First-principles data

Q: What does HSE03 give for HfMn2Hg3 (space group P4/mmm)?
A: The V/N is 19.8 A^3/atom.

Q: What does MACE-MPA-0 (machine-learned potential) give for orthorhombic Mg-Hf-Pt-Ga compound MgHfPt₄Ga₂ (space group Amm2)?
A: The V/N is 16.7 A^3/atom.